First-principles data

With r²SCAN+rVV10, we obtain for a full inhibitor layer of HCOOH (bound by HCOOH → CHO2* + ½ H2) on bare Mo(110) (1.54 nm² cell, 7.2 molecules per nm²) (remark: the full layer is bonded otherwise than a lone molecule) a mean O–Mo bond distance between adsorbate and surface of 2.10 Å, a mean Bader charge of the largest adsorbed fragment of a molecule of -0.69 e and a Δμ_z of the cell relative to the uninhibited surface, with z along the outward normal and positive meaning positive end outward of 1.26 e Å. With r²SCAN+rVV10, we obtain for an inhibitor layer of butylphosphonic acid (bound by BuPO3H2 + OH* → PC4H10O3* + H2O) on amorphous MoO3 with 4.1 OH per nm² (a model of molybdenum's native oxide) (1.46 nm² cell, 0.7 molecules per nm²) (remark: one patch of a glass that a learned potential made; sensitive to the site; some protons have moved) a mean O–Mo bond distance between adsorbate and surface of 2.25 Å, a mean Bader charge of the largest adsorbed fragment of a molecule of 0.13 e and a Δμ_z of the cell relative to the uninhibited surface, with z along the outward normal and positive meaning positive end outward of 0.63 e Å.